[r2SCAN] ScZr2V3N3 (scandium zirconium vanadium nitride) (No. 25): formation energy = -1.4 eV per atom
[DD-r2SCANH with spin-orbit coupling] YAcSe3 (yttrium actinium selenide) (No. 63): excess of the least direct gap over the band gap by DD-r2SCANH = 0.54 eV